Simulation summary

| Crystal | Symmetry | Method | Result |
|---|---|---|---|
| Pd2CuSn | Pmmn | r2SCAN | magnitude of e²qQ/h at the Cu site 7.10 MHz; max. NQR freq. (Cu) 3.58 MHz; Vzz(Sn) 3.45 ×10²¹ V/m²; EFG asymmetry parameter η at the Sn site 0.02 |
| LaIrIn | Pnma | r2SCAN | magnitude of e²qQ/h at the In site 161 MHz; max. NQR freq. (In) 26.5 MHz |
| Ti2CrPt | P4/mmm | r2SCAN | magnitude of e²qQ/h at the Cr site 13.3 MHz; max. NQR freq. (Cr) 6.67 MHz |
| Ba2IrAuN | P4/mmm | r²SCAN+rVV10 | magnitude of e²qQ/h at the N site 2.08 MHz; max. NQR freq. (N) 1.56 MHz |
| BaAcBiO4 | Imma | r2SCAN | magnitude of e²qQ/h at the Bi site 70.4 MHz; max. NQR freq. (Bi) 11.0 MHz; Vzz(Ac) -53.2 ×10²¹ V/m²; EFG asymmetry parameter η at the Ac site 0.20 |
| La2InBi | Cmcm | r²SCAN+rVV10 | magnitude of e²qQ/h at the Bi site 76.5 MHz; max. NQR freq. (Bi) 12.7 MHz |
| LaAu3Al | P63/mmc | r2SCAN | magnitude of e²qQ/h at the Al site 1.24 MHz; max. NQR freq. (Al) 0.373 MHz |
| Ta4GaGe | P4/mcc | r2SCAN | magnitude of e²qQ/h at the Ga site 30.3 MHz; max. NQR freq. (Ga) 15.1 MHz; Vzz(Ge) 12.2 ×10²¹ V/m²; EFG asymmetry parameter η at the Ge site 0.00; magnitude of e²qQ/h at the Ge site 57.9 MHz; max. NQR freq. (Ge) 9.66 MHz |
| Sc4SnCBi | Cmcm | r2SCAN | magnitude of e²qQ/h at the Bi site 116 MHz; max. NQR freq. (Bi) 19.2 MHz |
| Mg3In | P63/mmc | r2SCAN | magnitude of e²qQ/h at the In site 10.5 MHz; max. NQR freq. (In) 1.75 MHz |
| CaCo2SbN | Cmcm | r2SCAN | magnitude of e²qQ/h at the Co site 60.2 MHz; max. NQR freq. (Co) 12.1 MHz; Vzz(Sb) 7.79 ×10²¹ V/m²; EFG asymmetry parameter η at the Sb site 0.35; magnitude of e²qQ/h at the Sb site 102 MHz; max. NQR freq. (Sb) 30.0 MHz |
| Fe2CoAl | Pmmm | r2SCAN | magnitude of e²qQ/h at the Al site 2.82 MHz; max. NQR freq. (Al) 0.844 MHz |
| SrPd2Au10 | Fmmm | r2SCAN | magnitude of e²qQ/h at the Pd site 88.5 MHz; max. NQR freq. (Pd) 25.2 MHz |
| BaCuCl3 | P21/c | r²SCAN+rVV10 | magnitude of e²qQ/h at the Cu site 55.6 MHz; max. NQR freq. (Cu) 27.9 MHz |
| Hf4NiCu | P4/mmm | r2SCAN | magnitude of e²qQ/h at the Cu site 22.0 MHz; max. NQR freq. (Cu) 11.0 MHz |
| C10H8Br2N2Zn | C2/c | r²SCAN+rVV10 | magnitude of e²qQ/h at the Zn site 17.7 MHz; max. NQR freq. (Zn) 5.11 MHz; Vzz(Br) 24.5 ×10²¹ V/m²; EFG asymmetry parameter η at the Br site 0.17; magnitude of e²qQ/h at the Br site 183 MHz; max. NQR freq. (Br) 91.7 MHz |
| Pr2MgNi2 | P4/mbm | r2SCAN | magnitude of e²qQ/h at the Ni site 14.0 MHz; max. NQR freq. (Ni) 7.01 MHz |
| KBeCrTe3 | Cmcm | r²SCAN+rVV10 | magnitude of e²qQ/h at the Be site 0.204 MHz; max. NQR freq. (Be) 0.110 MHz; Vzz(Cr) 2.22 ×10²¹ V/m²; EFG asymmetry parameter η at the Cr site 0.57; magnitude of e²qQ/h at the Cr site 8.04 MHz; max. NQR freq. (Cr) 4.23 MHz |
| C13H14BrNO3S | P-1 | r²SCAN+rVV10 | magnitude of e²qQ/h at the S site 1.87 MHz; max. NQR freq. (S) 0.984 MHz; Vzz(Br) 73.6 ×10²¹ V/m²; EFG asymmetry parameter η at the Br site 0.11; magnitude of e²qQ/h at the Br site 549 MHz; max. NQR freq. (Br) 275 MHz |
| RbLiSnSb2 | I-4m2 | r²SCAN+rVV10 | magnitude of e²qQ/h at the Li site 0.091 MHz; max. NQR freq. (Li) 0.045 MHz; Vzz(Sn) 1.07 ×10²¹ V/m²; EFG asymmetry parameter η at the Sn site 0.00; Vzz(Sb) -43.1 ×10²¹ V/m²; EFG asymmetry parameter η at the Sb site 0.39 |
| LaCu2ScO2Se2 | P4mm | r2SCAN | magnitude of e²qQ/h at the Cu site 9.67 MHz; max. NQR freq. (Cu) 5.19 MHz; Vzz(Sc) 6.67 ×10²¹ V/m²; EFG asymmetry parameter η at the Sc site 0.00; magnitude of e²qQ/h at the Sc site 35.5 MHz; max. NQR freq. (Sc) 7.60 MHz |
| RbAl(SO4)2 | C2/m | r2SCAN | magnitude of e²qQ/h at the Al site 1.62 MHz; max. NQR freq. (Al) 0.479 MHz; Vzz(S) -3.07 ×10²¹ V/m²; EFG asymmetry parameter η at the S site 0.28; magnitude of e²qQ/h at the S site 5.15 MHz; max. NQR freq. (S) 2.61 MHz |
| Rb2MnO3 | Cmcm | r²SCAN+U | magnitude of e²qQ/h at the Mn site 41.1 MHz; max. NQR freq. (Mn) 12.2 MHz |
| Mg3NiRh2Sn3 | P-62m | r2SCAN | magnitude of e²qQ/h at the Ni site 18.6 MHz; max. NQR freq. (Ni) 9.28 MHz; Vzz(Rh) 1.40 ×10²¹ V/m²; EFG asymmetry parameter η at the Rh site 0.00; Vzz(Sn) 12.9 ×10²¹ V/m²; EFG asymmetry parameter η at the Sn site 0.23 |
| Zr2Pd2Al | C2/c | r2SCAN | magnitude of e²qQ/h at the Pd site 131 MHz; max. NQR freq. (Pd) 37.4 MHz; Vzz(Al) -0.79 ×10²¹ V/m²; EFG asymmetry parameter η at the Al site 0.33; magnitude of e²qQ/h at the Al site 2.79 MHz; max. NQR freq. (Al) 0.821 MHz |
| Na2BSO4F3 | P-1 | r2SCAN | magnitude of e²qQ/h at the S site 8.71 MHz; max. NQR freq. (S) 4.36 MHz |
| KCu2TaSe4 | Ama2 | r²SCAN+rVV10 | magnitude of e²qQ/h at the Ta site 499 MHz; max. NQR freq. (Ta) 107 MHz |
| CoTaTe5 | Cmcm | r²SCAN+rVV10 | magnitude of e²qQ/h at the Ta site 256 MHz; max. NQR freq. (Ta) 50.6 MHz |
| SrMgSn | P63mc | r2SCAN | magnitude of e²qQ/h at the Mg site 8.88 MHz; max. NQR freq. (Mg) 2.66 MHz; Vzz(Sn) 3.26 ×10²¹ V/m²; EFG asymmetry parameter η at the Sn site 0.00 |
| Na2ZnGe | Cmcm | r2SCAN | magnitude of e²qQ/h at the Zn site 39.2 MHz; max. NQR freq. (Zn) 11.8 MHz; Vzz(Ge) -1.09 ×10²¹ V/m²; EFG asymmetry parameter η at the Ge site 0.02; magnitude of e²qQ/h at the Ge site 5.17 MHz; max. NQR freq. (Ge) 0.861 MHz |
| Ca2Cu4Zn3Ga | P-4m2 | r2SCAN | magnitude of e²qQ/h at the Ga site 9.00 MHz; max. NQR freq. (Ga) 4.50 MHz |
| C7H4BClF3KO | P21/c | r²SCAN+rVV10 | magnitude of e²qQ/h at the B site 1.66 MHz; max. NQR freq. (B) 0.829 MHz; Vzz(O) -18.7 ×10²¹ V/m²; EFG asymmetry parameter η at the O site 0.31; magnitude of e²qQ/h at the O site 11.6 MHz; max. NQR freq. (O) 3.41 MHz |